Compound, Symmetry, System, Theory, Remark, Result
Ag5Pt4, No. 139, -, EAM (force field), without LO-TO splitting, highest-frequency Γ mode without LO–TO splitting 182 cm^-1
alpha′-aluminium hydride, -, "neutral H vacancy (site 2 of 4), 72-atom cell, Al-rich growth conditions", PBEsol, -, formation energy 1.30 eV
Br2CY2, No. 166, "2D sheet, 1 ML", HSE06+D3, -, theoretical direct band gap 1.724 eV; orientationally averaged effective hole mass (harmonic average) 0.727 m_0
Cd4HgSSe4, No. 44, "neutral Cd vacancy (site 2 of 4), vs. pure elements, 30 atoms/cell", PET-OMat-S (machine-learned potential), -, formation energy 3.35 eV